Calculated properties

Task: estimate the r2SCAN meta-GGA result for Ag diffusing along the Ir(111)/TiN(111) CSL interface (Ti termination) (16:13 coincidence cell, rotation angle 13.9°, TiN strained by 0.8% and 0.8%) (remark: this method missed its lab check; an idealized interface; metastable, as the host can rebuild around the defect).
Answer: Em of the Ag–vacancy complex on Ir sites, ∥ [-101] 2.45 eV and Em of the Ag–vacancy complex on Ir sites, ∥ [1-21] 2.45 eV